An O atom (bonded to 1 In and 2 Ga; 1.81 Å from the defect) at an O vacancy (charge 0; the missing O was bonded to 1 In and 2 Ga; nearest metals Ga at 1.4 Å, In at 1.9 Å, Ga at 2.2 Å, In at 3.6 Å and Ga at 3.7 Å) in In-Ga-O in the amorphous phase (In:Ga at. ratio 1:1) was studied in r2SCAN meta-GGA (remark: not checked against measurements; a learned potential made the glass; with the core hole its sign may differ), where its initial-state O 1s binding-energy shift (relative to its element's mean in the defect-free film) equals 0.08 eV and its initial-state O 1s binding-energy shift (relative to the same atom without the defect) equals 0.49 eV. An O atom (bonded to 3 Ga; 2.38 Å from the defect) at interstitial H (charge -1; as H on metal; nearest metals Ga at 1.6 Å, Ga at 1.8 Å, Ga at 2.8 Å, Ga at 2.9 Å and Ga at 3.0 Å) in amorphous Ga2O3 (a-Ga2O3) was studied in r2SCAN meta-GGA (remark: not checked against measurements; a learned potential made the glass; usually not the lowest form at this charge; without the cell's charged background, about 0.2 eV higher per unit of positive charge; with the core hole its sign may differ), where its initial-state O 1s binding-energy shift (relative to its element's mean in the defect-free film) equals -0.96 eV and its initial-state O 1s binding-energy shift (relative to the same atom without the defect) equals -0.48 eV. Within r2SCAN meta-GGA, an O atom (bonded to 1 In and 3 Zn; 3.46 Å from the defect) at interstitial H (charge -1; as a hydroxyl; nearest metals Zn at 2.4 Å, In at 2.5 Å, Zn at 2.6 Å, Zn at 3.0 Å and In at 3.0 Å) in amorphous In-Ga-Zn oxide (In:Ga:Zn = 2:1:2) (remark: not checked against measurements; a learned potential made the glass; it may ionize in a larger cell; metals trap two of the electrons, and in HSE06 such forms are almost never as stable as charge +1; includes a lasting rearrangement of the glass; without the cell's charged background, about 0.2 eV higher per unit of positive charge; with the core hole its sign may differ) is found to have an initial-state O 1s binding-energy shift (relative to its element's mean in the defect-free film) of -0.34 eV and an initial-state O 1s binding-energy shift (relative to the same atom without the defect) of 0.08 eV. Within r2SCAN meta-GGA, an O atom (bonded to 1 Ga and 3 Zn; 2.74 Å from the defect) at interstitial H (charge -1; as H on metal; nearest metals Zn at 1.6 Å, Zn at 2.0 Å, Zn at 2.4 Å, Ga at 2.5 Å and Ga at 2.9 Å) in Ga-Zn-O in the amorphous phase (Ga:Zn at. ratio 1:2) (remark: not checked against measurements; a learned potential made the glass; usually not the lowest form at this charge; includes a lasting rearrangement of the glass; without the cell's charged background, about 0.2 eV higher per unit of positive charge; with the core hole its sign may differ) is found to have an initial-state O 1s binding-energy shift (relative to its element's mean in the defect-free film) of 0.41 eV and an initial-state O 1s binding-energy shift (relative to the same atom without the defect) of -0.05 eV. An O atom (bonded to 1 In and 2 Ga; 3.25 Å from the defect) at an O vacancy holding two H (charge +2; as one H on metal and a hydroxyl; the missing O was bonded to 2 Ga and 1 Zn; nearest metals Ga at 1.7 Å, Zn at 2.1 Å, Ga at 2.9 Å, Ga at 3.1 Å and Zn at 3.3 Å) in a-In–Ga–Zn–O with cation ratio In:Ga:Zn = 1:2:1 was studied in r2SCAN meta-GGA (remark: not checked against measurements; a learned potential made the glass; includes a lasting rearrangement of the glass; without the cell's charged background, about 0.2 eV higher per unit of positive charge; with the core hole its sign may differ), where its initial-state O 1s binding-energy shift (relative to its element's mean in the defect-free film) equals 0.08 eV and its initial-state O 1s binding-energy shift (relative to the same atom without the defect) equals 0.16 eV. An O atom (bonded to 1 In and 3 Zn; 2.67 Å from the defect) at an O vacancy holding two H (charge 0; as two H on metals; the missing O was bonded to 1 In and 3 Zn; nearest metals Zn at 1.9 Å, Zn at 2.0 Å, In at 2.1 Å, Zn at 2.7 Å and Zn at 2.9 Å) in In-Zn-O in the amorphous phase (In:Zn at. ratio 1:2) was studied in r2SCAN meta-GGA (remark: not checked against measurements; a learned potential made the glass; with the core hole its sign may differ), where its initial-state O 1s binding-energy shift (relative to its element's mean in the defect-free film) equals 0.53 eV and its initial-state O 1s binding-energy shift (relative to the same atom without the defect) equals 0.25 eV. An O atom (bonded to 4 In; 3.50 Å from the defect) at an O vacancy (charge 0; the missing O was bonded to 3 In; nearest metals In at 1.6 Å, In at 1.7 Å, In at 2.0 Å and In at 3.8 Å) in amorphous In-Zn oxide (In:Zn = 5:1) was studied in r2SCAN meta-GGA (remark: not checked against measurements; a learned potential made the glass; with the core hole its sign may differ), where its initial-state O 1s binding-energy shift (relative to its element's mean in the defect-free film) equals -0.35 eV and its initial-state O 1s binding-energy shift (relative to the same atom without the defect) equals -0.48 eV. An O atom (bonded to 1 In and 3 Zn; 3.54 Å from the defect) at interstitial H (charge +1; as a hydroxyl; nearest metals Zn at 2.3 Å, In at 2.5 Å, In at 2.5 Å, In at 2.7 Å and In at 2.8 Å) in In-Zn-O in the amorphous phase (In:Zn at. ratio 1:3) was studied in r2SCAN meta-GGA (remark: not checked against measurements; a learned potential made the glass; without the cell's charged background, about 0.2 eV higher per unit of positive charge; with the core hole its sign may differ), where its initial-state O 1s binding-energy shift (relative to its element's mean in the defect-free film) equals 0.19 eV and its initial-state O 1s binding-energy shift (relative to the same atom without the defect) equals 0.10 eV. Within r2SCAN meta-GGA, an O atom (bonded to 3 Ga; 2.89 Å from the defect) at interstitial H (charge -1; as a hydroxyl; nearest metals Ga at 2.4 Å, Ga at 2.6 Å, Zn at 2.6 Å, Ga at 2.7 Å and Zn at 2.9 Å) in amorphous Ga-Zn oxide (Ga:Zn = 5:1) (remark: not checked against measurements; a learned potential made the glass; metals trap two of the electrons; includes a lasting rearrangement of the glass; without the cell's charged background, about 0.2 eV higher per unit of positive charge; with the core hole its sign may differ) is found to have an initial-state O 1s binding-energy shift (relative to its element's mean in the defect-free film) of 0.20 eV and an initial-state O 1s binding-energy shift (relative to the same atom without the defect) of 0.14 eV. Within r2SCAN meta-GGA, an O atom (bonded to 2 In, 1 Ga and 1 Zn; 3.97 Å from the defect) at an O vacancy holding two H (charge +2; as one H on metal and a hydroxyl; the missing O was bonded to 2 In, 1 Ga and 1 Zn; nearest metals In at 2.2 Å, Zn at 2.2 Å, In at 2.3 Å, Ga at 2.3 Å and In at 3.4 Å) in a-In–Ga–Zn–O with cation ratio In:Ga:Zn = 5:1:3 (remark: not checked against measurements; a learned potential made the glass; without the cell's charged background, about 0.2 eV higher per unit of positive charge; with the core hole its sign may differ) is found to have an initial-state O 1s binding-energy shift (relative to its element's mean in the defect-free film) of 0.27 eV and an initial-state O 1s binding-energy shift (relative to the same atom without the defect) of 0.23 eV. An O atom (bonded to 1 In, 1 Ga and 2 Zn; 3.39 Å from the defect) at interstitial H (charge -1; as H on metal; nearest metals Zn at 1.6 Å, Zn at 1.7 Å, Zn at 2.9 Å, Zn at 3.1 Å and Zn at 3.2 Å) in amorphous In-Ga-Zn oxide (In:Ga:Zn = 1:3:6) was studied in r2SCAN meta-GGA (remark: not checked against measurements; a learned potential made the glass; usually not the lowest form at this charge; includes a lasting rearrangement of the glass; without the cell's charged background, about 0.2 eV higher per unit of positive charge; with the core hole its sign may differ), where its initial-state O 1s binding-energy shift (relative to its element's mean in the defect-free film) equals 0.61 eV and its initial-state O 1s binding-energy shift (relative to the same atom without the defect) equals -0.08 eV. Within r2SCAN meta-GGA, an O atom (neighbours Zn at 1.87 Å (which has 4 O), Ga at 1.93 Å (5 O), In at 2.11 Å (5 O); 2.56 Å from the defect) at interstitial H (charge -1; as H on metal; nearest metals In at 1.8 Å, In at 2.1 Å, In at 2.8 Å, Ga at 3.1 Å and In at 3.2 Å) in a-In–Ga–Zn–O with cation ratio In:Ga:Zn = 2:1:1 (remark: not checked against measurements; a learned potential made the glass; usually not the lowest form at this charge; without the cell's charged background, about 0.2 eV higher per unit of positive charge; with the core hole its sign may differ) is found to have an initial-state O 1s binding-energy shift (relative to its element's mean in the defect-free film) of -0.47 eV and an initial-state O 1s binding-energy shift (relative to the same atom without the defect) of -0.97 eV. An O atom (bonded to 4 Zn; 3.11 Å from the defect) at interstitial H (charge -1; as a hydroxyl; nearest metals Zn at 2.4 Å, Zn at 2.5 Å, Zn at 2.7 Å, Zn at 2.8 Å and Zn at 2.8 Å) in In-Zn-O in the amorphous phase (In:Zn at. ratio 1:5) was studied in r2SCAN meta-GGA (remark: not checked against measurements; a learned potential made the glass; it may ionize in a larger cell; metals trap two of the electrons, and in HSE06 such forms are almost never as stable as charge +1; without the cell's charged background, about 0.2 eV higher per unit of positive charge; with the core hole its sign may differ), where its initial-state O 1s binding-energy shift (relative to its element's mean in the defect-free film) equals -0.26 eV and its initial-state O 1s binding-energy shift (relative to the same atom without the defect) equals -0.23 eV. An O atom (bonded to 3 Ga; 3.14 Å from the defect) at interstitial H (charge +1; as a hydroxyl; nearest metals Ga at 2.3 Å, Zn at 2.4 Å, Ga at 2.5 Å, Ga at 2.5 Å and Zn at 2.6 Å) in amorphous Ga-Zn oxide (Ga:Zn = 2:1) was studied in r2SCAN meta-GGA (remark: not checked against measurements; a learned potential made the glass; without the cell's charged background, about 0.2 eV higher per unit of positive charge; with the core hole its sign may differ), where its initial-state O 1s binding-energy shift (relative to its element's mean in the defect-free film) equals 0.44 eV and its initial-state O 1s binding-energy shift (relative to the same atom without the defect) equals -0.04 eV. An O atom (bonded to 3 Ga; 3.33 Å from the defect) at an O vacancy (charge +2; the missing O was bonded to 1 In and 2 Ga; nearest metals Ga at 2.6 Å, In at 2.6 Å, Ga at 2.8 Å, Ga at 3.0 Å and Ga at 3.2 Å) in a-In–Ga–Zn–O with cation ratio In:Ga:Zn = 1:4:1 was studied in r2SCAN meta-GGA (remark: not checked against measurements; a learned potential made the glass; without the cell's charged background, about 0.2 eV higher per unit of positive charge; with the core hole its sign may differ), where its initial-state O 1s binding-energy shift (relative to its element's mean in the defect-free film) equals -0.27 eV and its initial-state O 1s binding-energy shift (relative to the same atom without the defect) equals 0.14 eV. Within r2SCAN meta-GGA, an O atom (bonded to 1 In and 2 Ga; 3.96 Å from the defect) at an O vacancy holding one H (charge -1; as H on metal; the missing O was bonded to 2 In and 2 Ga; nearest metals In at 1.6 Å, In at 2.1 Å, Ga at 2.2 Å, Ga at 2.3 Å and Zn at 3.4 Å) in amorphous In-Ga-Zn oxide (In:Ga:Zn = 2:3:1) (remark: not checked against measurements; a learned potential made the glass; metals trap two of the electrons, and in HSE06 such forms are almost never as stable as charge +1; without the cell's charged background, about 0.2 eV higher per unit of positive charge; with the core hole its sign may differ) is found to have an initial-state O 1s binding-energy shift (relative to its element's mean in the defect-free film) of -0.04 eV and an initial-state O 1s binding-energy shift (relative to the same atom without the defect) of -0.10 eV. An O atom (bonded to 3 In; 2.76 Å from the defect) at an O vacancy holding two H (charge +2; as one H on metal and a hydroxyl; the missing O was bonded to 4 In; nearest metals In at 2.1 Å, In at 2.2 Å, In at 2.5 Å, In at 2.6 Å and Ga at 3.6 Å) in amorphous In-Ga oxide (In:Ga = 2:1) was studied in r2SCAN meta-GGA (remark: not checked against measurements; a learned potential made the glass; without the cell's charged background, about 0.2 eV higher per unit of positive charge; with the core hole its sign may differ), where its initial-state O 1s binding-energy shift (relative to its element's mean in the defect-free film) equals -0.12 eV and its initial-state O 1s binding-energy shift (relative to the same atom without the defect) equals 0.17 eV. Within r2SCAN meta-GGA, an O atom (bonded to 2 In and 2 Zn; 3.91 Å from the defect) at interstitial H (charge -1; as H on metal; nearest metals In at 1.8 Å, Zn at 2.2 Å, Zn at 2.5 Å, In at 2.7 Å and In at 3.0 Å) in In-Zn-O in the amorphous phase (In:Zn at. ratio 2:1) (remark: not checked against measurements; a learned potential made the glass; usually not the lowest form at this charge; includes a lasting rearrangement of the glass; without the cell's charged background, about 0.2 eV higher per unit of positive charge; with the core hole its sign may differ) is found to have an initial-state O 1s binding-energy shift (relative to its element's mean in the defect-free film) of -0.14 eV and an initial-state O 1s binding-energy shift (relative to the same atom without the defect) of -0.36 eV. Within r2SCAN meta-GGA, an O atom (bonded to 1 In and 3 Zn; to 1 In and 2 Zn without the defect; 2.76 Å from the defect) at interstitial H (charge -1; as H on metal; nearest metals Zn at 1.6 Å, In at 1.9 Å, In at 3.1 Å, In at 3.3 Å and Zn at 3.5 Å) in amorphous In-Ga-Zn oxide (In:Ga:Zn = 2:1:3) (remark: not checked against measurements; a learned potential made the glass; usually not the lowest form at this charge; without the cell's charged background, about 0.2 eV higher per unit of positive charge; with the core hole its sign may differ) is found to have an initial-state O 1s binding-energy shift (relative to its element's mean in the defect-free film) of 0.11 eV and an initial-state O 1s binding-energy shift (relative to the same atom without the defect) of 0.20 eV. Within r2SCAN meta-GGA, an O atom (bonded to 2 In and 1 Zn; 3.29 Å from the defect) at interstitial H (charge -1; as H on metal; nearest metals In at 1.8 Å, In at 2.7 Å, Zn at 2.9 Å, In at 2.9 Å and Zn at 3.5 Å) in In-Zn-O in the amorphous phase (In:Zn at. ratio 1:1) (remark: not checked against measurements; a learned potential made the glass; the structure isn't a minimum in HSE06; usually not the lowest form at this charge; without the cell's charged background, about 0.2 eV higher per unit of positive charge; with the core hole its sign may differ) is found to have an initial-state O 1s binding-energy shift (relative to its element's mean in the defect-free film) of 0.09 eV and an initial-state O 1s binding-energy shift (relative to the same atom without the defect) of -0.04 eV. Within r2SCAN meta-GGA, an O atom (bonded to 1 In, 1 Ga and 2 Zn; 3.60 Å from the defect) at an O vacancy holding one H (charge -1; as H on metal; the missing O was bonded to 1 In and 3 Zn; nearest metals Zn at 1.7 Å, In at 1.8 Å, Zn at 2.2 Å, Zn at 2.5 Å and Zn at 3.5 Å) in a-In–Ga–Zn–O with cation ratio In:Ga:Zn = 1:1:2 (remark: not checked against measurements; a learned potential made the glass; it may ionize in a larger cell; metals trap two of the electrons, and in HSE06 such forms are almost never as stable as charge +1; without the cell's charged background, about 0.2 eV higher per unit of positive charge; with the core hole its sign may differ) is found to have an initial-state O 1s binding-energy shift (relative to its element's mean in the defect-free film) of 0.33 eV and an initial-state O 1s binding-energy shift (relative to the same atom without the defect) of 0.15 eV. Within r2SCAN meta-GGA, an O atom (bonded to 2 In and 2 Ga; 2.92 Å from the defect) at an O vacancy (charge 0; the missing O was bonded to 3 In; nearest metals In at 1.6 Å, In at 2.2 Å, In at 2.6 Å, In at 2.8 Å and Ga at 3.0 Å) in In-Ga-O in the amorphous phase (In:Ga at. ratio 3:1) (remark: not checked against measurements; a learned potential made the glass; with the core hole its sign may differ) is found to have an initial-state O 1s binding-energy shift (relative to its element's mean in the defect-free film) of 0.58 eV and an initial-state O 1s binding-energy shift (relative to the same atom without the defect) of 0.05 eV. An O atom (bonded to 1 Ga and 3 Zn; 2.96 Å from the defect) at interstitial H (charge +1; as a hydroxyl; nearest metals Ga at 2.3 Å, Ga at 2.4 Å, Zn at 2.5 Å, Zn at 2.9 Å and Ga at 3.1 Å) in a-In–Ga–Zn–O with cation ratio In:Ga:Zn = 1:3:2 was studied in r2SCAN meta-GGA (remark: not checked against measurements; a learned potential made the glass; includes a lasting rearrangement of the glass; without the cell's charged background, about 0.2 eV higher per unit of positive charge; with the core hole its sign may differ), where its initial-state O 1s binding-energy shift (relative to its element's mean in the defect-free film) equals -0.20 eV and its initial-state O 1s binding-energy shift (relative to the same atom without the defect) equals -0.03 eV. Within r2SCAN meta-GGA, an O atom (bonded to 1 Ga and 2 Zn; 3.11 Å from the defect) at an O vacancy (charge 0; the missing O was bonded to 1 Ga and 2 Zn; nearest metals Ga at 1.5 Å, Zn at 1.6 Å, Zn at 1.7 Å, Zn at 3.5 Å and Zn at 3.6 Å) in Ga-Zn-O in the amorphous phase (Ga:Zn at. ratio 1:1) (remark: not checked against measurements; a learned potential made the glass; with the core hole its sign may differ) is found to have an initial-state O 1s binding-energy shift (relative to its element's mean in the defect-free film) of -0.10 eV and an initial-state O 1s binding-energy shift (relative to the same atom without the defect) of -0.01 eV.